compound, space group, theory, NLO coefficient d_powder [pm/V], d_max for E(2ω) ∥ E(ω) [pm/V], Miller's rule coefficient Δ [pm/V]
In2GeTe4, #82, r2SCAN, 175, 240, 0.185
SrBPO5, #152, r2SCAN, 0.07, 0.11, 0.014
Ba2AlSbSe5, #36, r2SCAN, 9.56, 12.4, 0.043
Na2PtF6, #150, r2SCAN, 0.00, 0.01, 0.002
ZnAlAsSe, #160, r2SCAN, 22.2, 30.8, 0.089
BaGa2GeSe6, P1, r2SCAN, 29.1, 47.2, 0.165
SiC, #186, r2SCAN, 5.98, 10.0, 0.034
ZnGa2GeN4, #121, r2SCAN, 4.36, 5.96, 0.046
CaSiAs2, #122, r2SCAN, 27.5, 37.6, 0.046
BaB4S7, #31, r2SCAN, 8.37, 17.6, 0.070
AgNO3, #160, r2SCAN, 5.87, 8.79, 0.486
Hf3SiO8, #121, r2SCAN, 2.16, 2.95, 0.057